Calculated properties

With HSE06, we obtain for Sn<sub>3</sub>TiCa<sub>4</sub>Si<sub>4</sub>O<sub>20</sub> [P-1] a theoretical energy gap of 5.19 eV. Calculations on tetragonal strontium molybdate with r²SCANh yield a theoretical energy gap of 5.09 eV. With r2SCAN, we obtain for In<sub>2</sub>Lu<sub>2</sub>Ba<sub>3</sub>O<sub>9</sub> [R32] a theoretical energy gap of 2.83 eV. Calculations on WGeAs [C2/m] with r2SCAN yield a theoretical energy gap of 0.00 eV.